HSE06 run on SbVO4 in P21/c, (001) surface, 5.2 Å film (remark: not the ground state) finished: computed E_gap = 2.5 eV
HSE06 run on K2CN2 in C2/m, No. 12, (100) surface plane, 10.9 Å thick film finished: computed E_gap = 2.9 eV
HSEsol run on ZrTiMn4, film with its surfaces parallel to the (10-10) planes, roughly 12 angstroms thick finished: computed E_gap = 0.0 eV
HSE06 run on FrZnBi, film with its surfaces parallel to the (11-20) planes, t ≈ 9 Å, outermost Bi atoms replaced with P finished: computed E_gap = 1.4 eV
PBEsol+SOC run on Am2AsP in P4/mmm finished: computed E_gap = 0.0 eV
vdW-DF3-opt1 run on Ta4Mo3 in C2/m, (100) surface, 15.2 Å film finished: computed E_gap = 0.0 eV
PBEsol+DMFT run on Ru2In3Pb in Fmmm finished: computed E_gap = 0.0 eV
HISS run on CaAl4 in Fmmm, No. 69 finished: computed E_gap = 0.0 eV
HSE06 run on Cu3Sn in P63/mmc, (11-20) surface, 5.5 Å film finished: computed E_gap = 0.0 eV; vs lab value: bulk Cu3Sn (phase not stated): band gap = 0 eV (a metal, no gap)
r²SCAN run on KYSiSe3S in P2_1, No. 4 finished: computed E_gap = 2.8 eV
PBEsol run on AuBi, film with its surfaces parallel to the (10-10) planes, t ≈ 12 Å, outermost Bi atoms replaced with Sb finished: computed E_gap = 0.0 eV
HSE06 run on InAl3BAs5 in R3m finished: computed E_gap = 0.3 eV
HSE06 run on YLuO3 in R-3, No. 148, (0001) surface plane, 9.9 Å thick film finished: computed E_gap = 3.5 eV
HSE06 run on Cs2HgClBr3 in Immm, No. 71, (100) surface plane, 10.9 Å thick film finished: computed E_gap = 2.3 eV
HSE06 run on Mg2NiSi in P6_3/mmc, No. 194, (11-20) surface plane, 4.1 Å thick film finished: computed E_gap = 0.0 eV
HSE06 run on Y3Sn7 in Cmmm, No. 65, (100) surface plane, 8.7 Å thick film finished: computed E_gap = 0.0 eV
HSE06+D3(BJ) run on Cu2HfSe3 in P2_1/m, No. 11 finished: computed E_gap = 1.2 eV
optB88-vdW run on AgCuIn4 in P4/mmm, No. 123 finished: computed E_gap = 0.0 eV
HSE06 run on PdAu3Sn6 in P3m1, No. 156, (11-20) surface plane, 9.0 Å thick film finished: computed E_gap = 0.0 eV
HSE06 run on Na5InO4 in Pmmn, No. 59, (010) surface plane, 11.4 Å thick film finished: computed E_gap = 2.6 eV
rev-vdW-DF2 run on LaYS2 in R-3m, No. 166, (11-20) surface plane, 7.9 Å thick film finished: computed E_gap = 0.0 eV
HSE06 run on VRh5 in Cmmm finished: computed E_gap = 0.0 eV
HSE06 run on Hf2N2Se in P-3m1, No. 164 finished: computed E_gap = 1.5 eV
r2SCAN+rVV10 run on Ti2CoNi in Amm2, No. 38 finished: computed E_gap = 0.0 eV